1.5% biaxially compressed SiO$_{2}$/Si(001), Si atom (bonded to 3 Si at 2.34 to 2.37 Å; 2.2 Å from the defect's centre; 3.3 Å into the Si from the interface) at a Si vacancy (charge 0; 2.1 Å into the Si from the interface) in a stack by HSE06 ΔSCF (remark: atoms' shifts narrowly missed their lab check; one small model of the interface; the frozen core made Si's shifts 12% too large in test molecules) → binding-energy shift of the Si 2p photoemission line from its mean position in the defect-free Si interior -0.82 eV
wurtzite AlN (space group P6$_{3}$mc, No. 186), nearest-neighbor $\mathrm{Y_{Al}}$–$\mathrm{Si_{Al}}$ pair, charge +1, atom: Si with 4 N at 1.73 to 1.79 Å, part of the defect by HSE06 ΔSCF on r²SCAN geometries (remark: such values missed their lab check; the frozen core may make Si's shifts 10 to 20% too large) → Si 2p core-level binding energy shift relative to substitutional Si on the Al site in charge state +1 -0.14 eV
pseudomorphic Si0.5Ge0.5 on Si(001), Si atom (bonded to 2 Si at 2.36 to 2.37 Å and 1 Ge at 2.56 Å; 2.0 Å from the defect's centre; 0.8 Å into the Si from the interface) at a Ge vacancy (charge 0; 0.7 Å into the Si0.5Ge0.5 from the interface) in a stack by HSE06 ΔSCF (remark: atoms' shifts narrowly missed their lab check; one small model of the interface; includes a wider rearrangement of the stack; atoms move off their sites; the frozen core made Si's shifts 12% too large in test molecules; includes this model's interface dipole) → Si 2p core-level shift (CLS) from the mean binding energy inside the Si$_{0.5}$Ge$_{0.5}$ in the absence of the defect 0.08 eV
SiO$_{2}$/Si$_{0.75}$Ge$_{0.25}$(110) system with the in-plane lattice parameter fixed to that of Si, Si atom (bonded to 4 Si at 2.35 to 2.42 Å; 1.3 Å from the defect's centre; 0.5 Å into the Si0.75Ge0.25 from the interface) at an O vacancy (charge 0; 0.6 Å into the amorphous SiO2 from the interface) in a stack by HSE06 ΔSCF (remark: atoms' shifts narrowly missed their lab check; one small model of the interface; the frozen core made Si's shifts 12% too large in test molecules) → Si 2p core-level shift (CLS) from the mean binding energy inside the Si$_{0.75}$Ge$_{0.25}$ in the absence of the defect 0.03 eV
SiO$_{2}$ on the {0001} faces of 4H-SiC (structural model 4), Si atom (bonded to 4 C at 1.87 to 1.92 Å; 2.9 Å from the defect's centre; 3.2 Å into the 4H-SiC from the interface at the Si face (0001) of 4H-SiC) at a regular C-C bond with added O (charge 0; 0.5 Å into the 4H-SiC from the interface at the Si face (0001) of 4H-SiC) in a stack by PBEsol ΔSCF on HSE06 geometries (remark: atoms' shifts narrowly missed their lab check; one small model of the interface; a bond of the stack has broken; the named bond stays whole, and another breaks; the frozen core made Si's shifts 12% too large in test molecules) → Si 2p CLS vs. the mean BE inside defect-free 4H-SiC 0.01 eV, ΔE$_{init}$(Si 2p) relative to the mean binding energy inside defect-free 4H-SiC -0.03 eV, Si 2p final-state shift with respect to the mean line in the interior of pristine 4H-SiC 0.04 eV
HfO$_{2}$/SiO$_{2}$ gate stack on Si$_{0.75}$Ge$_{0.25}$(001) biaxially strained to Si, Si atom (bonded to 1 O at 1.64 Å, 1 P at 2.33 Å and 2 Si at 2.33 to 2.35 Å; bonded to the added P; 0.7 Å into the Si0.75Ge0.25 from the Si0.75Ge0.25/SiO2 interface at the channel's lower face) at a Si dangling bond (backed by two Ge and one Si) with P in place of the Si (charge 0; 0.5 Å into the Si0.75Ge0.25 from the Si0.75Ge0.25/SiO2 interface at the channel's lower face) in a stack by HSE06 ΔSCF (remark: atoms' shifts narrowly missed their lab check; one small model of the interface; the alloy is an ordered stand-in; the frozen core made Si's shifts 12% too large in test molecules) → Si 2p core-level shift (CLS) from the mean binding energy inside the Si$_{0.75}$Ge$_{0.25}$ in the absence of the defect 1.10 eV
ZrO2/SiO2 on Si(001), Si atom (bonded to 2 O at 1.63 to 1.64 Å and 2 Si at 2.32 to 2.37 Å; 4.4 Å from the defect's centre; 0.5 Å into the Si from the Si/SiO2 interface at the channel's upper face) at interstitial H (charge +1; 1.0 Å into the amorphous SiO2 from the Si/SiO2 interface at the channel's upper face) in a stack by r²SCAN ΔSCF on HSE06 geometries (remark: atoms' shifts narrowly missed their lab check; one small model of the interface; the frozen core made Si's shifts 12% too large in test molecules) → ΔE$_{B}$(Si 2p) relative to the same atom in the defect-free system 0.26 eV
4H-SiC, nearest-neighbor $\mathrm{O_{C}}$–$\mathrm{Be_{Si}}$ pair, 4H polytype, charge 0, on the C site with 4 Si at 1.88 to 1.90 Å and the Si site with 4 C at 1.88 to 1.89 Å, atom: Si with 3 C at 1.85 to 1.86 Å and 1 O at 1.86 Å, 1.9 Å from the defect by r²SCAN ΔSCF (remark: such values missed their lab check; the frozen core may make Si's shifts 10 to 20% too large) → Si 2p core-level shift relative to the same site in the perfect crystal 1.13 eV, Si 2p BE shift referenced to the mean over Si sites in the pristine host 1.12 eV, initial-state Si 2p binding-energy shift with respect to the corresponding site in the pristine crystal 1.03 eV, screening contribution to the Si 2p binding-energy shift with respect to the corresponding site in the pristine crystal 0.10 eV
bixbyite Y$_{2}$O$_{3}$, nearest-neighbor $\mathrm{Si_{Y}}$–$\mathrm{N_{O}}$ pair, charge 0, on the Y site with 6 O at 2.25 to 2.33 Å, atom: Si with 3 O at 1.72 to 1.73 Å and 1 N at 1.74 Å, part of the defect by HSE06 ΔSCF on r²SCAN geometries (remark: such values missed their lab check; the frozen core may make Si's shifts 10 to 20% too large) → Si 2p core-level binding energy shift relative to substitutional Si on the Y site in charge state +1 -0.99 eV
Hf0.5Zr0.5O2/SiO2 on Si(001), Si atom (bonded to 3 O at 1.65 to 1.66 Å and 1 Si at 2.49 Å; 1.4 Å from the defect's centre; 2.8 Å into the amorphous SiO2 from the Si/SiO2 interface at the channel's lower face) at an O vacancy (charge 0; 1.7 Å into the amorphous SiO2 from the SiO2/Hf0.5Zr0.5O2 interface nearest the channel's lower face) in a stack by HSE06 ΔSCF (remark: atoms' shifts narrowly missed their lab check; one small model of the interface; the frozen core made Si's shifts 12% too large in test molecules) → ΔE$_{B}$(Si 2p) relative to the same atom in the defect-free system -0.67 eV
sandwich of non-crystalline SiO$_{2}$ between ruthenium (0001) slabs enriched in oxygen by 1.1 atoms per nm², Si atom (bonded to 3 O at 1.63 to 1.68 Å and 1 N at 1.65 Å; bonded to the added N; 4.6 Å into the amorphous SiO2 from the electrode's outer plane) at N on O's site (4.4 Å into the amorphous SiO2 from the electrode's outer plane) in a stack by r²SCAN ΔSCF (remark: atoms' shifts narrowly missed their lab check; one small model of the interface; the shift's zero is unsure by a few tenths of an eV; the frozen core made Si's shifts 12% too large in test molecules) → Si 2p binding energy shift with respect to the average in defect-free amorphous SiO$_{2}$ at 3–5.5 Å from the metal -2.74 eV
SiO$_{2}$/Si$_{3}$N$_{4}$ stack, Si atom (bonded to 4 N at 1.79 to 1.88 Å and 1 Si at 2.40 Å; bonded to the added Si; 6.2 Å into the amorphous Si3N4 from the other interface) at interstitial Si (charge 0; 6.6 Å into the amorphous Si3N4 from the interface) in a stack by PBEsol ΔSCF on HSE06 geometries (remark: atoms' shifts narrowly missed their lab check; one small model of the interface; includes a wider rearrangement of the stack; a bond of the stack has broken; the frozen core made Si's shifts 12% too large in test molecules) → Si 2p core-level shift with respect to the mean binding energy in the interior of a-Si$_{3}$N$_{4}$ without the defect -0.70 eV, Si 2p initial-state shift with respect to the average binding energy in the interior of the amorphous Si$_{3}$N$_{4}$ without the defect -0.39 eV, final-state contribution to the Si 2p core-level shift relative to the mean line inside defect-free amorphous Si$_{3}$N$_{4}$ -0.31 eV
(1$\bar{1}$00) GaN capped with SiO$_{2}$, Si atom (bonded to 1 H at 1.44 Å and 3 O at 1.58 to 1.63 Å; bonded to the added H; 1.9 Å into the amorphous SiO2 from the interface) at an N vacancy with added 2 H (charge +1; 0.3 Å into the amorphous SiO2 from the interface) in a stack by HSE06 ΔSCF (remark: atoms' shifts narrowly missed their lab check; one small model of the interface; atoms move off their sites; a lower structure may be missing; the frozen core made Si's shifts 12% too large in test molecules) → Si 2p core-level shift with respect to the mean binding energy in the interior of a-SiO$_{2}$ without the defect -0.17 eV
non-crystalline HfO$_{2}$ layer over a non-crystalline SiO$_{2}$ underlayer, Si atom (bonded to 4 O at 1.58 to 1.77 Å; 2.4 Å from the defect's centre; 5.3 Å into the amorphous SiO2 from the other interface) at interstitial H (charge +1; 5.7 Å into the amorphous SiO2 from the interface) in a stack by HSE06 ΔSCF (remark: atoms' shifts narrowly missed their lab check; one small model of the interface; the frozen core made Si's shifts 12% too large in test molecules) → Si 2p core-level shift with respect to the mean binding energy in the interior of a-SiO$_{2}$ without the defect 1.72 eV